Compound  Space group  Method  Result
IrCu2  C2/m  PBEsol  E_f 0.2 eV/atom
Pb2NiF6  P-3  r2SCAN+rVV10  volume per atom 13 Å³ per atom
BaSrAgBi  F-43m  LC-ωPBE  calculated direct gap Eg,dir 3.503 eV
La5YCl6  Cm  rVV10  calculated bandgap 0.0 eV